Calculated properties

With HSE06 on r²SCAN geometries, we obtain for a Ga atom (bonded to 4 O; 3.94 Å from the defect) at an O vacancy holding one H (charge +1; as H on metal; the missing O was bonded to 1 In and 3 Zn; nearest metals Zn at 1.8 Å, Zn at 2.0 Å, In at 2.2 Å, Zn at 2.6 Å and Ga at 3.3 Å) in glassy InGaZnO₄ (remark: such values missed their lab check; a learned potential made the glass) a C_Q (e²qQ/h) of ⁷¹Ga of 18.9 MHz.